rhombohedral Ba2Pt in R-3m, rhombohedral
functional: linear response in r2SCAN
electron-phonon coupling λ in r2SCAN: 0.13

tetragonal LiPdH in P4/mmm, tetragonal
functional: linear response in r2SCAN
electron-phonon coupling λ in r2SCAN: 0.25

tetragonal Li2CuSi2 in I41/amd, tetragonal
functional: linear response in r2SCAN
electron-phonon coupling λ in r2SCAN: 0.29

CoCuBe2 in I4/mmm
functional: linear response in r2SCAN
electron-phonon coupling λ in r2SCAN: 0.26

tetragonal PtAu2 in I4/mmm, tetragonal
functional: linear response in r2SCAN
electron-phonon coupling λ in r2SCAN: 0.19

hexagonal SrRh6SiSb3 in P-6m2, hexagonal
functional: linear response in r2SCAN
electron-phonon coupling λ in r2SCAN: 0.22

tetragonal PtZnGe in P42/mmc, tetragonal
functional: linear response in r2SCAN
electron-phonon coupling λ in r2SCAN: 0.96

CuCo2S4 in Fd-3m
functional: linear response in r2SCAN
electron-phonon coupling λ in r2SCAN: 0.53